Calculated properties

Si(111) with one H on each top Si atom, etch step (*Si)SiCl3 + Cl(g) → *Si• + SiCl4(g) (Cl• breaking the last Si-Si back bond; once the site has reacted with 2 HCl), periodic surface cell, 1.15 nm² in area by rev-vdW-DF2//r2SCAN+rVV10 (remark: not checked against measurements; without the halogen atom's spin-orbit coupling) → adsorption energy of the reactant in the initial state, negative when bound -0.44 eV
OH-terminated SiO2(101) (α-cristobalite, single silanols, 4.9 OH nm⁻²), etch step (*O)2SiF2 + HCOOH(g) → (*O)SiF2(OCHO) + *OH (HCOOH breaking the Si-O back bond; once the site has reacted with 1 HF), simulation box with 1.63 nm² in-plane area by rev-vdW-DF2//r2SCAN+rVV10 (remark: not checked against measurements) → energy of adsorption before reaction (negative = favourable) -0.62 eV, reaction energy from separated reactants to product 0.09 eV, ΔEr for the best of the sites examined (separated reactants to product) -0.04 eV